Calculated properties

We ran DFT-PBEsol on an atomically thin sheet of CuAlAsI and found that its density of states within about 0.2 eV of the Fermi level is 0.531 states/eV per atom.

We ran PW91 on HfNbC2 in #187 (lattice fixed to that of TiNbC2) and found that its density of states within about 0.2 eV of the Fermi level is 0.619 states/eV per atom and its mean Fermi velocity is 3.283 10⁵ m/s.

We ran revPBE+D3(BJ) on AuCuSn2 in #164 (remark: doubtful: the k-mesh, or the interpolation on it, may be too coarse) and found that its density of states within about 0.2 eV of the Fermi level is 0.315 states/eV per atom and its mean Fermi velocity is 11.44 10⁵ m/s.

When ThCr2Si2-type BaRh2As2 in I4/mmm is calculated with DFT-PBEsol, the density of states within about 0.2 eV of the Fermi level is 0.654 states/eV per atom, the Drude plasma energy (mean over directions) is 4.115 eV, the Drude plasma energy (in the basal plane) is 4.068 eV, the Drude plasma energy (along c) is 4.207 eV, the resistivity times mean free path, ρλ (mean over directions) is 14.39 10⁻¹⁶ Ω m² and the resistivity times mean free path, ρλ (in the basal plane) is 14.25 10⁻¹⁶ Ω m².

We ran DFT-PBEsol on IrPdSi2 in #31 and found that its density of states within about 0.2 eV of the Fermi level is 0.180 states/eV per atom.

When Mg2Ag3In3 in #187 (under biaxial strain of +2.4% in the (0001) plane) is calculated with DFT-PBEsol, the density of states within about 0.2 eV of the Fermi level is 0.307 states/eV per atom.

When TiCuAl2 in P4/mmm is calculated with DFT-PBE, the density of states within about 0.2 eV of the Fermi level is 0.459 states/eV per atom and the mean Fermi velocity is 4.567 10⁵ m/s.

When FeNbAs2Cl2 in #187 (under biaxial strain of +2% in the (0001) plane) is calculated with vdW-DF-cx, the density of states within about 0.2 eV of the Fermi level is 0.577 states/eV per atom, the spin polarisation near the Fermi level is 24.32 %, the largest spin moment on one atom is 0.525 μB and the mean in-plane stress, positive in tension is 2.279 GPa.

When K2TaCl6 in Fm-3m is calculated with revPBE, the density of states within about 0.2 eV of the Fermi level is 0.804 states/eV per atom.

We ran PW91 on NbMoN2 in #187 (+2% biaxial strain in (0001), no Poisson relaxation) and found that its density of states within about 0.2 eV of the Fermi level is 0.499 states/eV per atom, its mean Fermi velocity is 3.585 10⁵ m/s, its energy relative to the unstrained cell is 19.82 meV/atom and its mean in-plane stress, positive in tension is 14.22 GPa.

When Li2AuSn in #216 (under biaxial strain of -1.2% in the (111) plane) is calculated with DFT-PBEsol, the density of states within about 0.2 eV of the Fermi level is 0.246 states/eV per atom, the mean Fermi velocity is 10.63 10⁵ m/s, the energy relative to the unstrained cell is 2.570 meV/atom and the mean in-plane stress, positive in tension is -1.854 GPa.

When delta-Pd2Al3 is calculated with DFT-PBE, the density of states within about 0.2 eV of the Fermi level is 0.234 states/eV per atom.